| Crystal | Symmetry | Case | Functional | Remark | Result |
|---|---|---|---|---|---|
| Nb15CrMn16 | Fm-3m | no spin | r²SCAN | - | mean atomic volume 14.0 Å3/atom |
| NaMg5Cr4Si5O20(AsO4) | I-4c2 | - | r²SCAN+U | - | crystallographic density D_x 3.94 g/cc; signed distance to the hull of all other phases (positive above) 53 meV per atom |
| Pb7GdTh8Cl48 | P-3 | - | r²SCAN+rVV10 | - | mean atomic volume 31.0 Å3/atom |
| NbMn | Pm-3m | (210) surface, no spin | r²SCAN | - | surface energy σ 3.24 J m-2 |
| LiHf2N3 | P-3m1 | (0001) surface | PBEsol | - | valence band maximum below the vacuum level 3.35 eV |
| RaAcS2 | R-3m | - | r²SCAN | - | bulk modulus K 57 GPa |
| K8Mg8IrBi7 | P4mm | - | r²SCAN+rVV10 | - | formation enthalpy -0.49 eV atom⁻¹ |
| Cs4Fe5Ge4Si3O24 | P-1 | element: Fe | r²SCAN, contact part | - | contact contribution to the magnetic hyperfine field at the Fe site 27.0 T |
| HfTeCl3 | P2/c | - | r²SCAN | - | net magnetization 0.00 μB/atom |
| Ba2SrO2(O2) | P4/nmm | - | r²SCAN | - | net magnetization 0.00 μB/atom |
| Ag2CdSnSe2S2 | C2 | (100) surface | r²SCAN+rVV10 | may be polar | surface energy σ 0.93 J m-2 |
| ErRh4B4 | Ccce | - | r²SCAN | - | elongation ratio of the Wulff shape 1.05; flatness of the crystal's equilibrium form 1.01; surface area fraction of the dominant form on the equilibrium crystal shape 28 %; weighted surface energy of the Wulff shape 1.93 J m-2; formation energy at a particle size of 5 nm -0.475 eV atom⁻¹; ECS sphericity 0.96 |
| InAlBr6 | R3 | - | r²SCAN+rVV10 | - | bulk modulus K 18 GPa |
| MgNi4Sn | F-43m | - | r²SCAN | - | formation enthalpy -0.11 eV atom⁻¹ |
| KCu3WS4 | P21 | neutral Cu vacancy, Cu-rich | r²SCAN | - | energy of formation 1.03 eV |
| Ir2Pd | P-3m1 | - | LDA | - | shear modulus μ 161 GPa; Young modulus 416 GPa |